Computed values

Task: estimate the HSE12 result for MgAgP in P4/nmm.
Answer: average electron effective mass 0.05 mₑ